{"formula": "a 5-atom W cluster on Cu(111)", "case": "lowest form found, unreacted with the surface", "xc": "DFT-PBEsol", "remark": "the same calculation in r2SCAN+rVV10 missed its lab check; rests on an intact structure that is metastable against reacting with the surface", "energy to detach one atom as an isolated adatom [eV]": 3.38}
{"formula": "InP:Cd (F-43m, N_Cd = 7.3×10²⁰ cm⁻³, 3.7% of In sites)", "case": "periodic array of neutral dopants, at the undoped r2SCAN+rVV10 lattice, no spin-orbit coupling", "xc": "HSE06 on r2SCAN geometries", "remark": "this method missed its lab check", "calculated change in the band gap (undoped host with as many holes in jellium) [eV]": -0.012, "rise of the absorption edge (undoped host with as many holes in jellium) [eV]": 0.377, "optical effective mass (undoped host with as many holes in jellium) [m_e]": 0.496, "unscreened plasma energy (undoped host with as many holes in jellium) [eV]": 1.42}
{"formula": "bixbyite In2O3", "case": "yttrium-on-indium substitution, charge +1, spin 1/2, on the In site with 6 O at a mean 2.19 Å, about C2 symmetry, nucleus: Y with 6 O at 2.19 to 2.30 Å, part of the defect, 3.69 Å from the atom with the most spin", "xc": "DD-PBE0 on HSE06 geometries", "remark": "the isotropic part lacks core polarization", "isotropic ⁸⁹Y hyperfine coupling a [MHz]": 0.09, "axial ⁸⁹Y hyperfine coupling b (A∥ = a + 2b) [MHz]": 0.06}
{"formula": "polar orthorhombic (Pca21) ZrO2 with Ce on 6.25% of the cation sites", "case": "(111) film at -1% biaxial strain, one quasi-random Zr30Ce2O64 cell", "xc": "r2SCAN+rVV10", "volume per cation site [Å³]": 34.02, "mean polar displacement of the anions from their fluorite sites [Å]": 0.284, "mean in-plane stress (positive if tensile) [GPa]": -3.5}
{"formula": "hydrogenated amorphous SiC with 42 atomic percent hydrogen (simulated as Si40C44H60)", "case": "reaction Si-C + H2O → Si-OH + H-C of one molecule with one Si-C bond, at one 1.86 Å bond picked as typical, with the attacked Si bonded to 1 H and 3 C, and the leaving C to 4 Si at angles of 95°, 104° and 109° to the bond", "xc": "rev-vdW-DF2 on r2SCAN+rVV10 geometries", "remark": "the same calculation in r2SCAN+rVV10 missed its lab check on reaction energies; the glass is a bond-switching model", "reaction energy (from the free gas and the empty glass, negative if favourable) [eV]": 0.66}
{"formula": "a-Si3N4 with 4.3 NH2/nm² and 4.3 NH/nm²", "case": "etch step (*N)3SiF + HCl(g) → (*N)2SiClF + *NH (HCl breaking the Si-N back bond), at the Si that starts bonded to F at 1.61, N at 1.74, N at 1.74 and N at 1.75 Å, whose 1.74 Å bond breaks, 1.16 nm² cell", "xc": "HSE06-D3(BJ)//r2SCAN+rVV10", "remark": "one patch of a glass that a learned potential made; one site of one small amorphous model; the saddle covers only a later part of the step; the surface is metastable, as it has a lower form", "calculated gap of the thin slab with its surface states (at the transition state) [eV]": 4.34}
{"formula": "perovskite-structured SrZrO3", "case": "stress-free, space group Pnma, pseudocubic axes a ≤ b ≤ c, single domain at 0 K and fixed strain", "xc": "r2SCAN+rVV10 with PBEsol's Born charges and ε∞", "remark": "not checked against measurements", "permittivity between fields of ±1 MV/cm (along a)": 35.9, "polarization induced by 1 MV/cm (along a) [μC/cm²]": 3.09, "energy density stored at 1 MV/cm (along a) [J/cm³]": 1.55}
{"formula": "CNH_ad → NH_ad + Cad step on the Ru/Si-terminated RuSi(110) slab (CsCl-type lattice)", "xc": "rev-vdW-DF2", "remark": "not checked against measurements", "reaction energy (each species adsorbed separately) [eV]": 0.13}
{"formula": "4-layer stack of InSe in AbbA BccB AbbA BaaB stacking", "case": "sites lettered from the bottom, anions in capitals", "xc": "HSE06 on r2SCAN+rVV10 geometries", "remark": "not checked against measurements", "valence band maximum relative to the vacuum above (at 0.11 of the way from Γ to K) [eV]": -5.936, "share of the valence band maximum on layer 1 from the bottom [%]": 15, "share of the valence band maximum on layer 2 from the bottom [%]": 36, "share of the valence band maximum on layer 3 from the bottom [%]": 35, "share of the valence band maximum on layer 4 from the bottom [%]": 14, "conduction band minimum relative to the vacuum above (at Γ) [eV]": -4.424}
{"formula": "HN(CH3)2* → N(CH3)2* + H* on Al/Co-terminated CoAl(110)", "xc": "optB88-vdW//rev-vdW-DF2", "remark": "the same calculation in rev-vdW-DF2 missed its lab check", "activation barrier from the adsorbed reactant [eV]": 1.00, "energy of the transition state relative to the gas-phase reactant [eV]": -0.10}
{"formula": "gaseous TiCl4(NMe3)⁺", "case": "doublet, in loosely held pieces, cation of: tetrachloro(trimethylamine)titanium", "xc": "ωB97X-D3(BJ)", "shortest Ti-Cl distance [Å]": 2.127, "Ti-N distance [Å]": 4.055}
{"formula": "rutile TiO2 with 1 Si for Ti in 8 formula units", "case": "(110) film at 0% biaxial strain, space group C2/m", "xc": "r2SCAN+rVV10", "remark": "not checked against measurements; for one orientation of the dopants", "strain energy relative to the stress-free cell [meV per formula unit]": 0.0, "mean in-plane stress (positive if tensile) [GPa]": 0.0}